Calculated properties

When an interface-adjacent O vacancy for o-Hf0.5Zr0.5O2(100) on a-SiO2 (4.4 Å deep in the a-SiO2 layer measured from interface 1, bonded to 2 Si) is calculated with hybrid DFT (HSE06) (remark: one site in one model; a metastable level; this method missed its lab check), the E(+1/0) − Ev, orthorhombic Hf0.5Zr0.5O2 is 4.16 eV, the transition level below conduction band of orthorhombic Hf0.5Zr0.5O2 (+1/0) is 1.41 eV, the ε(+1/0) − E_VBM, a-SiO2 is 4.62 eV and the (+1/0) charge transition level below the CBM of amorphous SiO2 is 2.85 eV.